First-principles data

With GGA-PBEsol, we obtain for Pd3Au2InSn2 (Pmm2) a cell volume per atom of 17.8 Å3/atom.
Calculations on SnOS (P4/nmm) with PBE+D3(BJ) yield a DOS near EF (about ±0.2 eV) of 0.437 states/eV per atom.
With rev-vdW-DF2, we obtain for lead zirconate (Amm2) a calculated Eg of 2.64 eV.
Calculations on MgMnOS (Cm) with PBEsol+U yield a magnetic moment per atom of 0.00 μB per atom.
With LAK, we obtain for C2GeSi2Sn (Imm2) (at 6 gigapascals) a DOS near EF (about ±0.2 eV) of 0.233 states/eV per atom.
Calculations on Cd2MgS4Zn (P3m1) (P3m1 atomic arrangement with 10% mixed pairs) with HSE06@PBE yield a calculated Eg of 2.37 eV.
In the lab, Te (P3121) shows a bulk modulus of 23.3 GPa (298 K). Calculations on tellurium (P3121) with GGA-PBEsol yield a bulk modulus B0 of 39 GPa.
Calculations on a sheet of Ge2P2Te (+2.4% biaxial strain in its plane) with GGA-PBEsol yield a DOS near EF (about ±0.2 eV) of 0.392 states/eV per atom, a strain energy of 12.64 meV per atom and a mean in-plane 2D stress (positive = tensile) of 3.654 N/m.
Calculations on AlGaO3 (R3m) (biaxially strained by -1% in the (0001) plane) with MACE-MPA-0 (machine-learned potential) yield a strain energy of 3.017 meV per atom and a direction-averaged in-plane stress σip (positive for tension) of -4.953 GPa.
With GGA-PBEsol, we obtain for barium iron niobate (P4/mmm) (biaxially strained by -2% in the (110) plane) (remark: not the ground state) a DOS near EF (about ±0.2 eV) of 0.270 states/eV per atom, a near-EF spin polarization of -36.09 %, a largest on-site spin moment of 3.166 μB, a strain energy of 9.214 meV per atom and a direction-averaged in-plane stress σip (positive for tension) of -5.533 GPa.
With SevenNet-0 (machine-learned potential), we obtain for CdDyO6SbSr (F-43m) a cell volume per atom of 14.6 Å3/atom.
Calculations on Cu6InSn (P4/mmm) (biaxially strained by +1% in the (001) plane) with GGA-PBE yield a cell volume per atom of 14.7 Å3/atom.